crystal & system & functional & remark & result \\
\hline
Al(CH3CH(CH2)CH3)2(dmap) adsorbed on Al/Cu-terminated η2-CuAl(001) (axes b < c < a) & dmap: 1-dimethylamino-2-propoxide & rev-vdW-DF2 & this method missed its lab check & surface binding energy of the adsorbate, E$_b$ (negative if bound) -2.29 eV; formation energy w.r.t. Al(s) + CH$_4$(g) + H$_2$O(g) + NH$_3$(g) + H$_2$(g) 5.79 eV \\
Zr(NMe2)4 adsorbed on fluorinated anatase TiO2(101), with 5.2 terminal F and 5.2 bridging F per nm² & coverage 0.86 per nm², intact & r2SCAN+rVV10 & not checked against measurements; the gap nearly closes, so it's sensitive to the cell and method; at best metastable, as a reacted form is lower in r2SCAN+rVV10 & adsorption energy, negative when adsorption is favourable -2.05 eV \\
CF$_2$/Ni(100), clean surface & coverage 1.04 per nm², intact & vdW-DF2 & the same calculation in r2SCAN+rVV10 missed its lab check; at best metastable, as a reacted form is lower in r2SCAN+rVV10 & adsorption energy, negative when adsorption is favourable -2.15 eV \\
CO adsorbed on Al-terminated γ-TiAl(110) precovered with 17.5 Al per nm² & 1.37 nm² cell & rev-vdW-DF2 & this method missed its lab check on clean surfaces & surface binding energy of the adsorbate, E$_b$ (negative if bound) -0.73 eV; weakening of adsorption relative to the clean surface (positive if weaker) 0.87 eV \\
Ni(iPr-dad)2 adsorbed on Ni/Si-terminated NiSi(111) precovered with 3.9 Cl per nm² & 1.54 nm² cell, iPr-dad: 1,4-diisopropyl-1,4-diazabutadiene & r2SCAN+rVV10//rev-vdW-DF2 & the same calculation in rev-vdW-DF2 missed its lab check on clean surfaces; includes a transfer of charge that depends on the cell, and is probably overstated; the search may have missed a lower arrangement of the layer & surface binding energy of the adsorbate, E$_b$ (negative if bound) -1.49 eV \\
Ru(CO)5 adsorbed on Ru(0001) & - & r2SCAN+rVV10//rev-vdW-DF2 & the same calculation in rev-vdW-DF2 missed its lab check; a ligand is bound by another atom than usual; some starts fell apart, so it may be short-lived & surface binding energy of the adsorbate, E$_b$ (negative if bound) -5.32 eV; E$_{form}$ using solid Ru and CH$_4$, H$_2$O and H$_2$ gases as references 6.41 eV \\
Al(CH3CH(CH2)CH3)3 adsorbed on Al/Ni-terminated NiAl(110) precovered with 1.2 acac per nm² & 1.64 nm² cell, acac: acetylacetonate & r2SCAN+rVV10//rev-vdW-DF2 & the same calculation in rev-vdW-DF2 missed its lab check on clean surfaces & surface binding energy of the adsorbate, E$_b$ (negative if bound) -1.49 eV \\
WF$_6$ on GaAs(100)-(2×2) capped by As-S mixed dimers & coverage 0.78 per nm², intact & rev-vdW-DF2//r2SCAN+rVV10 & not checked against measurements; the gap nearly closes, so it's sensitive to the cell and method & adsorption energy, negative when adsorption is favourable -0.35 eV \\
adsorbed Al(C$_2$H$_5$)$_2$Cl on Al-terminated Ni$_2$Al$_3$(10-11) & - & r2SCAN+rVV10//rev-vdW-DF2 & the same calculation in rev-vdW-DF2 missed its lab check & surface binding energy of the adsorbate, E$_b$ (negative if bound) -1.91 eV; E$_{form}$ using solid Al and CH$_4$, HCl and H$_2$ gases as references 0.11 eV \\
SiMe4 adsorbed on bare MgO(100) & coverage 0.71 per nm², intact & HSE06-D3//r2SCAN+rVV10 & not checked against measurements & adsorption energy, negative when adsorption is favourable -0.63 eV \\
CO$_2$ on bare θ-TaN(0001) with an Ta outermost layer & coverage 1.12 per nm², intact & r2SCAN+rVV10 & this method missed its lab check; the surface is metastable, as it has a lower form; at best metastable, as a reacted form is lower in r2SCAN+rVV10 & adsorption energy, negative when adsorption is favourable -2.36 eV \\
PH3 adsorbed on hydroxylated α-Al2O3(0001), with 5.1 terminal OH and 5.1 bridging OH per nm² & coverage 0.73 per nm², intact & rev-vdW-DF2//r2SCAN+rVV10 & not checked against measurements & adsorption energy, negative when adsorption is favourable -0.34 eV \\